{"formula": "InMgBr3(010)", "sg": "Pnma, no. 62", "case": "d_slab = 5.9 Å", "xc": "HSEsol", "E_vac − E_VBM [eV]": 6.82}
{"formula": "AlGaP2(001)", "sg": "P2/m, no. 10", "case": "d_slab = 6.5 Å", "xc": "HISS", "E_vac − E_VBM [eV]": 6.30}
{"formula": "PbCl2-type EuCl2(010)", "case": "d_slab = 6.6 Å", "xc": "DFT (PBEsol)", "E_vac − E_VBM [eV]": 3.84}
{"formula": "BiYO2I2", "case": "2D sheet", "xc": "r2SCAN+D3(BJ)", "remark": "doubtful", "E_vac − E_VBM [eV]": 6.50}
{"formula": "AgBi2O3F", "sg": "P21/m", "case": "(010) surface, 5.3 Å film", "xc": "DFT (PBEsol)", "E_vac − E_VBM [eV]": 5.11}
{"formula": "InSnAuSe3(010)", "sg": "Cmcm, no. 63", "case": "d_slab = 13.9 Å", "xc": "r2SCAN meta-GGA", "E_vac − E_VBM [eV]": 5.13}
{"formula": "Si2Se", "case": "neutral Si vacancy (next to 4 Si) in a sheet, supercell size: 24 atoms", "xc": "DFT-LDA", "remark": "doubtful", "E_vac − E_VBM [eV]": 4.93}
{"formula": "MgZnO2", "sg": "Pmma", "case": "(100) surface, 14.8 Å film", "xc": "r2SCAN meta-GGA", "E_vac − E_VBM [eV]": 5.32}
{"formula": "lambda-MnO2(001)", "case": "d_slab = 4.0 Å", "xc": "HSE06 hybrid DFT", "remark": "not the ground state", "E_vac − E_VBM [eV]": 7.04}
{"formula": "Zn2BeSTe2(10-10)", "sg": "P63mc, no. 186", "case": "d_slab = 6.9 Å", "xc": "SOGGA", "E_vac − E_VBM [eV]": 4.95}
{"formula": "In2Bi2Sb2Te9", "sg": "C2/m, no. 12", "case": "2D sheet, number of layers: 2", "xc": "r2SCAN+D3(BJ)", "E_vac − E_VBM [eV]": 5.20}
{"formula": "ferroelectric orthorhombic ZrO2(110)", "case": "d_slab = 7.3 Å", "xc": "DFT-LDA", "E_vac − E_VBM [eV]": 6.20}
{"formula": "MgTl2Cl4", "sg": "C2/m", "case": "(010) surface, 9.5 Å film", "xc": "HISS", "E_vac − E_VBM [eV]": 7.61}
{"formula": "ScAsSe", "sg": "Pnma", "case": "(001) surface, 4.5 Å film", "xc": "r2SCAN meta-GGA", "E_vac − E_VBM [eV]": 5.59}
{"formula": "CsAlSe2", "sg": "C2/c", "case": "(001) surface, 5.5 Å film", "xc": "HSEsol", "E_vac − E_VBM [eV]": 5.47}
{"formula": "BiSb3Te6", "case": "slab cut parallel to the (010) plane, ~8 Å thick, indexed on the ordered crystal's axes", "xc": "TASK", "E_vac − E_VBM [eV]": 4.86}
{"formula": "PtRbO6I(11-20)", "sg": "P312, no. 149", "case": "d_slab = 5.2 Å", "xc": "TM", "E_vac − E_VBM [eV]": 5.84}
{"formula": "Sn2Pb3S5(100)", "sg": "C2/m, no. 12", "case": "d_slab = 10.6 Å", "xc": "HLE16", "E_vac − E_VBM [eV]": 6.06}
{"formula": "PtSn2Hf2Se10", "case": "2D sheet", "xc": "DFT (PBEsol)", "E_vac − E_VBM [eV]": 5.60}
{"formula": "CaSr2P4(010)", "sg": "Fdd2, no. 43", "case": "d_slab = 12.8 Å", "xc": "DFT (PBEsol)", "E_vac − E_VBM [eV]": 3.31}
{"formula": "HgNaCsTe2(100)", "sg": "I-4m2, no. 119", "case": "d_slab = 11.9 Å", "xc": "SCAN", "E_vac − E_VBM [eV]": 4.31}
{"formula": "NaLi4NBr2", "sg": "R-3m", "case": "(11-20) surface, 3.8 Å film", "xc": "r2SCAN meta-GGA", "E_vac − E_VBM [eV]": 3.22}
{"formula": "MoWS3Se", "sg": "Pmc21, no. 26", "case": "2D sheet, 1-layer-thick film", "xc": "mTASK", "remark": "doubtful", "E_vac − E_VBM [eV]": 5.85}
{"formula": "Cs2Tl3Cl5", "sg": "C2/m", "case": "(100) surface, 6.7 Å film", "xc": "DFT-LDA", "E_vac − E_VBM [eV]": 5.45}
{"formula": "Sb2STe2", "sg": "Pm, no. 6", "case": "2D sheet, 1-layer-thick film", "xc": "MS-B86bl", "remark": "doubtful", "E_vac − E_VBM [eV]": 5.23}
{"formula": "4H-PbI2", "case": "2D sheet, number of layers: 4", "xc": "PBEsol+D3", "E_vac − E_VBM [eV]": 6.02}
{"formula": "ZnCdMg2Se4(11-20)", "sg": "P3m1, no. 156", "case": "d_slab = 4.2 Å", "xc": "HSE06 hybrid DFT", "E_vac − E_VBM [eV]": 6.78}
{"formula": "BeCN2", "case": "slab cut parallel to the (100) plane, ca. 9 Å thick, in the ordered crystal's own setting, outermost C sites occupied by Ge", "xc": "HSE06 hybrid DFT", "E_vac − E_VBM [eV]": 5.32}
{"formula": "Mo2HfO8", "case": "neutral O vacancy (2-fold site) in a sheet, supercell size: 33 atoms", "xc": "HSE12", "remark": "doubtful", "E_vac − E_VBM [eV]": 7.54}
{"formula": "GaLaSe2(001)", "sg": "Cmcm, no. 63", "case": "d_slab = 8.4 Å", "xc": "r2SCAN meta-GGA", "E_vac − E_VBM [eV]": 3.89}
{"formula": "MgCaP2Se6", "case": "neutral Mg antisite on the P site in a sheet, supercell size: 30 atoms", "xc": "HSE06 hybrid DFT", "remark": "doubtful", "E_vac − E_VBM [eV]": 6.18}
{"formula": "Y2Ge3N4O3", "sg": "P-421m", "case": "(100) surface, 3.9 Å film", "xc": "r2SCAN meta-GGA", "E_vac − E_VBM [eV]": 4.86}